DFT results

Calculations on the gas-phase dissociation ScEt2(NH2)⁻ (rearranged) → ScEt2⁻ + NH2 with ωB97M-V//ωB97X-D3(BJ) (remark: not checked against measurements) yield an E_diss at 0 K of 3.89 eV.